HSE06 run on oxygen vacancy with 2 incorporated hydrogen atoms near the interface of amorphous Al₂O₃ on amorphous InGaZnO₄, 1.5 Å into the a-InGaZnO₄ from interface 1 (remark: one site in one model) finished: net spin moment (charge state +2) = 0.00 μB
HSE06 run on a-Al₂O₃/a-SiO₂ interface with a nearby oxygen vacancy, 2.6 Å from interface 1 in a-Al₂O₃, coordinated by 3 Al (remark: one site in one model) finished: net spin moment (charge state -2) = 0.00 μB, shortest distance across the vacancy, Al-Al (charge state -2) = 2.65 Å
HSE06 run on H atom in an interstitial position near the boundary between nitrided SiO₂ and 4H-SiC polar faces, 2.1 Å into the 4H-SiC from interface 2, the C face, (000-1), of 4H-SiC against nitrided SiO2, bonded to 1 C at charge +1, bonded to 1 C at charge -1 (remark: one site in one model) finished: net spin moment (charge state +1) = 0.00 μB, length of the H atom's shortest bond, to C (charge state +1) = 1.089 Å, intrinsic atomic orbital (IAO) charge of the H atom (charge state +1) = 0.12 e
HSE06 run on Sn substitutional at the Mo site of freestanding single-layer 2H-MoTe₂ (remark: the spin is unsure; may be a broken-symmetry spin state; such sites, shapes and spins missed their lab check) finished: net spin moment (charge 0) = 0.0 μB
HSE06 run on a Si dangling bond (backed by two O and one Si) with P in place of the Si near the interface of SiO2 on Si(110), 1.4 Å into the amorphous SiO2 from interface 1 (remark: one site in one model) finished: net spin moment (charge state 0) = 0.00 μB, length of the P atom's shortest bond, to O (charge state 0) = 1.611 Å, intrinsic atomic orbital (IAO) charge of the P atom (charge state 0) = 0.93 e
HSE06 run on an O vacancy with added H near the interface of amorphous Al2O3 on amorphous InGa3Zn2O8, 1.2 Å into the amorphous Al2O3 from interface 1 (remark: one site in one model) finished: net spin moment (charge state -1) = 0.00 μB, length of the H atom's shortest bond, to Al (charge state -1) = 1.565 Å, intrinsic atomic orbital (IAO) charge of the H atom (charge state -1) = -0.26 e
HSE06 run on nitrogen on oxygen's site with extra fluorine near the interface of amorphous SiO₂ on amorphous InGaZnO₄, model 2, 1.5 Å into the a-InGaZnO₄ from interface 1 (remark: one site in one model) finished: net spin moment (charge state +1) = 1 μB, largest Hirshfeld spin of one atom, on N (charge state +1) = 0.45 μB
HSE06 run on substitutional vanadium (V_W) in free-standing ML 2H-WS₂ at 4% tensile biaxial strain (remark: such sites, shapes and spins missed their lab check) finished: net spin moment (charge +1) = 0.0 μB, distance from the V atom to its nearest neighbour, S (charge +1) = 2.38 Å, net spin moment (charge 0) = 1 μB, distance from the V atom to its nearest neighbour, S (charge 0) = 2.42 Å, Bader charge of the V atom (charge 0) = 1.47 e, net spin moment (charge -1) = 0.0 μB